First-principles data

Formula; Symmetry; Functional; Formation energy per atom [eV atom⁻¹]
Au8 Ta1 Zr3; Immm; SevenNet-0 (machine-learned potential); -0.4
Co1 La2 Ni1 Ru2; C2/m; optPBE-vdW; -0.2